NbAuIn2 (#123), in the unit cell of NbCuIn2
functional: DFT (PBEsol)
room-temperature resistivity: 10.0 uOhm cm

HfZrO (#156), sheared by +3.6% between the [0001] and [1-100] axes
functional: DFT (PBEsol)
room-temperature resistivity: 25.2 uOhm cm

CdHfZn4 (#191)
functional: DFT (PBEsol)
room-temperature resistivity: 12.0 uOhm cm

AgCu2InS4 (#121), in the unit cell of AgCu2GaS4
functional: r2SCAN meta-GGA
room-temperature resistivity: 45.5 uOhm cm